Heusler YAu2In (Fm-3m); PBEsol (remark: doubtful); mean Fermi velocity ⟨vF⟩ 8.354 10⁵ m/s